Calculated properties

* TiPtAu, film, in (001) orientation,, thickness t ≈ 8 Å (ordered-cell indices): r²SCAN mean density of states in a window of roughly ±0.2 eV centred on EF 0.870 states/eV per atom
* Ti7Sn4 (R-3m, rhombohedral), (10-11) surface plane, 14.3 Å thick film: LDA mean density of states in a window of roughly ±0.2 eV centred on EF 1.123 states/eV per atom